First-principles data

## a-HfO2 with a surface OH coverage of 6.7 per nm², reaction Hf(OiPr)4 → Hf(OiPr)3* + OiPr* (Hf(OiPr)4 = tetraisopropoxohafnium), cell footprint 2.39 nm²
ωB97M-V//r²SCAN+rVV10 results
remark: not checked against measurements; one patch of a glass that a learned potential made; other bonds change too
reaction energy (from the separated reactants to the adsorbed products): -2.90 eV

## bare TiN(100) surface, reaction Mo(CO)6 → Mo(CO)5* + CO* at a full inhibitor layer of trimethoxy(phenyl)silane (bound by SiPh(OMe)3 → SiC8H11O2* + CH3O*; 1.1 per nm²), cell footprint 1.78 nm²
optB88-vdW//r²SCAN+rVV10 results
remark: not checked against measurements
reaction energy (from the separated reactants to the adsorbed products): -1.83 eV

## a-SiO2 with a surface OH coverage of 4.1 per nm², reaction O-[C3H9Si]* + NiCp2 → O-Ni(C5H5)* + [C3H9Si]C5H5 (NiCp2 = bis(cyclopentadienyl)nickel) at a full inhibitor layer of (dimethylamino)trimethylsilane (bound by SiMe3(NMe2) + H* → SiC3H9* + C2H7N; 2.8 per nm²), less one molecule per cell,, supercell area 1.45 nm², p_gas = 10 Pa
transition-state theory on HSE06-D3(BJ)//r²SCAN+rVV10 results
remark: not checked against measurements; a higher saddle may lie on the way; an unconfirmed saddle; one patch of a glass that a learned potential made; the slab has a lower form; with estimated vibrations
log10 of the rate constant of the reaction from the adsorbed state in s⁻¹ (250 °C): -23.1

## bare W(110) surface, H2O adsorbed on a full inhibitor layer of HCOOH (bound by HCOOH → CHO2* + ½ H2; 7.4 per nm²), cell footprint 1.48 nm²
rev-vdW-DF2//r²SCAN+rVV10 results
remark: r2SCAN+rVV10 missed its lab check on layers' densities and losses
molecular adsorption energy (negative if bound): -0.54 eV

## bare Cu(111), reaction [C5H4N]* + HfCp2Me2 → Me* + [C5H4N]Hf(C5H5)2Me* (HfCp2Me2 = bis(cyclopentadienyl)dimethylhafnium) at a full inhibitor layer of pyridine (bound by pyridine → C5H4N* + ½ H2; 4.7 per nm²), less one molecule per cell,, 1.48 nm² cell
r²SCAN+rVV10 results
remark: an unconfirmed saddle
Bader charge of the reacting Cu atom at the transition state: 0.08 e
Bader charge of the reacting N atom at the transition state: -1.33 e
Bader charge of the reacting Hf atom at the transition state: 2.19 e
Bader charge of the reacting C atom at the transition state: -0.46 e

## (0001) face of ruthenium with atomic oxygen adsorbed in one of every four hcp hollows (2×2 periodicity), MoCl5 adsorbed on a full inhibitor layer of (dimethylamino)trimethylsilane (bound by SiMe3(NMe2) → SiC3H9* + C2H6N*; 1.1 per nm²), cell footprint 1.76 nm²
transition-state theory on r²SCAN+rVV10 results
remark: not checked against measurements; the inhibitors move aside, over an unknown barrier; with estimated vibrations
Arrhenius activation energy of molecular desorption (400 °C): 4.22 eV
log10 of the prefactor of molecular desorption in s⁻¹ (400 °C): 18.8
log10 of the rate constant of molecular desorption in s⁻¹ (250 °C): -21.9
log10 of the rate constant of molecular desorption in s⁻¹ (400 °C): -12.9
log10 of the rate constant of molecular desorption in s⁻¹ (550 °C): -7.1